Simulation summary

r2SCAN+D4, averaged at 300 K predicts that AgCuWSe4 in I222 has an average hole effective mass of 1.06 m0.

a calculation of effective masses (r2SCAN on HSE06's structure, without spin-orbit coupling) predicts that K2SrTa2O7 in I4/mmm has an average hole effective mass of 3.90 m0, an electron DOS mass of 1.14 m0, an electron effective mass in the lightest direction of 0.31 m0, a splitting between the lowest and next conduction bands at the conduction band minimum of 0.11 eV, a DOS effective mass m_d* for holes of 6.98 m0 and a smallest principal effective mass of holes of 2.68 m0.